DFT results

formula  symmetry  case  functional  result
rhombohedral Ca2NI  #166  (11-20) slab, film thickness 5.6 Å  RPBE  ionisation energy 3.0 eV
rhombohedral InSc2YN4  #166  neutral In antisite on the Sc site (InSc), 32-site supercell, all Δμ = 0 relative to the elemental phases  PET-OMat-S (machine-learned potential)  formation energy 4.5 eV